| formula | space group | method | remark | ΔE_mix vs. Pmmn CPb3 and Pmmn CSn3 [meV per atom] |
|---|---|---|---|---|
| C2Sn5Pb | #25 | DFT-PBEsol | doubtful: the cell and its end members may not have kept one structure | 28.84 |